[LAK on r2SCAN geometries] a-InGaZnO4 obtained at a quenching rate of 3 K ps⁻¹, Ga atom (bonded to 4 O at 1.85 to 1.89 Å) (the higher in coupling of 2 such), quenched sample no. 5, free of defects (remark: such values missed their lab check; a learned potential made the glass): ⁷¹Ga quadrupole coupling constant (C_Q) = 21.6 MHz